Ba2HfS4 in I4/mmm by r2SCAN+rVV10 → crystal density 5.06 g/cc, decomposition energy ΔEd (compound minus competing phases) 1 meV atom⁻¹, E_coh 5.61 eV/atom
tantalum dihydride in P63mc by PBEsol, Reuss's bound at 300 K → BR (300 K, PBEsol) 179 GPa
Br2OOs in Immm by optB86b-vdW → heat of formation -0.53 eV/atom
CuNaPb4Te5 in I-4 by r2SCAN → crystal density 7.25 g/cc, decomposition energy ΔEd (compound minus competing phases) 28 meV atom⁻¹, E_coh 3.02 eV/atom
Br3Cl3CuNb in R3 by HSE06 → theoretical Eg^dir 1.55 eV
strontium orthogermanate in Pna21 by r2SCAN (remark: without LO-TO splitting) → highest phonon wavenumber at q = 0 (without LO–TO splitting) 793 cm⁻¹
zirconium(III) fluoride in P4/n by r2SCAN (remark: without LO-TO splitting) → highest phonon wavenumber at q = 0 (without LO–TO splitting) 594 cm⁻¹
GeS2 in P42/nmc by r2SCAN+rVV10 → theoretical band gap 1.51 eV; vs expt.: GeS2 (amorphous): optical gap 3.2 eV (298 K, approximate)
AlPdY2 in Fm-3m by PBEsol → crystal density 5.84 g/cc, total DOS at the Fermi energy 0.77 per eV per atom
BaH6IrNa in F-43m by PBEsol → PBEsol (∂P/∂T)_V at 300 K 2.60 MPa/K
Rb6CdBr8F32 in P222 by r2SCAN+rVV10 → magnetic moment 0.00 μB per atom
AuLi2PS4 in C2 by DD-r2SCANH with spin-orbit coupling → lowest direct band-to-band transition energy minus band gap in DD-r2SCANH 0.43 eV
lithium metavanadate in R3c, gap: own, wavelength: 589, thickness: 500 by r2SCAN+rVV10 with independent particles and r2SCAN+rVV10's gap, where absorption reaches 1 per μm (remark: by direct transitions alone, 0.28 eV above the indirect gap) → photon energy at α = 1 × 10⁴ cm⁻¹ 2.98 eV
PbBeF4 in I-42m by a fit to the RPA's screening (on r2SCAN's bands) → inverse screening radius 1.34 Å⁻¹
chromous sulfide in P42/mmc by HSE06 → theoretical band gap 2.73 eV
BiF6Sb in Pmn21 by rev-vdW-DF2 → magnetic moment 0.00 μB per atom
NiPbSnSr in Cmcm by r2SCAN → crystal density 7.74 g/cc, decomposition energy ΔEd (compound minus competing phases) 30 meV atom⁻¹, E_coh 3.58 eV/atom, total DOS at the Fermi energy 0.50 per eV per atom
AuSbSr in P-6m2 by anisotropic Eliashberg theory in PBEsol → anisotropic Eliashberg Tc 0.0 K
Ba2Br6Hg in R-3 by r2SCAN → heat of formation -1.80 eV/atom
Br6Cs2MgMn in Fm-3m by time-dependent LDA → main peak position of the TDDFT energy-loss function 20.0 eV
Al2O6W in P312 by r2SCAN+rVV10 → crystal density 6.51 g/cc, decomposition energy ΔEd (compound minus competing phases) 102 meV atom⁻¹, E_coh 6.47 eV/atom
BiSCl in Pnma by r2SCAN → crystal density 5.46 g/cc, decomposition energy ΔEd (compound minus competing phases) -34 meV atom⁻¹, E_coh 2.94 eV/atom; vs expt.: density 6.04 g/cm³ (298 K, X-ray)
CaCuZn in Pnma by PBEsol → heat of formation -0.20 eV/atom
F5HfNa in Pnma by r2SCAN → crystal density 4.96 g/cc, decomposition energy ΔEd (compound minus competing phases) 17 meV atom⁻¹, E_coh 5.50 eV/atom
dysprosium oxide telluride in I4/mmm, temperature: 300 by Boltzmann equation in PET-OMat, on a structure that the potential relaxed and DFT didn't → off-diagonal share of the lattice thermal conductivity at 300 K in an MLIP-based BTE calculation 2 %, Γ_4ph/Γ_total of heat-carrying modes (300 K, BTE, ML potential) 7 %, mean free path above which phonons carry half of the heat at 300 K (Boltzmann transport, machine-learned potential) 16.7 nm
CrHo2O6 in I41/acd by r2SCAN → mean linear thermal expansion coefficient at 300 K within the full quasi-harmonic approximation (r2SCAN) 13.2 10⁻⁶/K, percentage of the positive CTE contribution offset by negative-Grüneisen modes at 300 K (r2SCAN) 0.0 %
ordered In0.2Ga0.6Al0.2 in I4mm by r2SCAN → average volume per atom 20.3 A^3/atom
Cu2ILa2 in P63/mmc by r2SCAN+rVV10 → magnetic moment 0.00 μB per atom
CuAlAsI in R3m by HSE06 → magnetic moment 0.00 μB per atom
Br3CaInSe in P3m1 by HSE06 → theoretical Eg^dir 2.55 eV
BNbO4 in I41/a by DD-r2SCANH with spin-orbit coupling → lowest direct band-to-band transition energy minus band gap in DD-r2SCANH 0.10 eV
AcAuTe3Tl2 in R3m by HSE06 → theoretical band gap 0.39 eV